DFT results

* rhombohedral Bi1 Br6 In1 K2 (R3, No. 146): r2SCAN+rVV10 mh* (ab plane) 0.35 m_0, hole eff. mass (c direction) 0.40 m_0